DFT results

(CH3)3CNH2 on NH/Ru(0001) at a precoverage of 7.9 NH/nm², 1.02 nm² of surface per periodic cell
functional: RPBE//rev-vdW-DF2
remark: the same calculation in rev-vdW-DF2 missed its lab check on clean surfaces; the layer rearranges into a higher form than its reference, and a lower one may exist
adsorption energy (negative if bound): 0.74 eV
change in adsorption energy from the clean surface (positive if weaker): 1.05 eV